r2SCAN meta-GGA run on hexagonal sodium antimonide, (0001) in-plane biaxial strain of +2% finished: strain component in the direction normal to (0001) = -0.269 %
MACE-MPA-0+D3(BJ) (machine-learned potential) run on orthorhombic silicon disulfide, ε_biax = +2.4% in the (100) plane, all other strains zero finished: energy difference ΔE with respect to the unstrained lattice = 6.520 meV atom⁻¹, average of the two in-plane principal stresses (tension taken as positive) = 1.686 GPa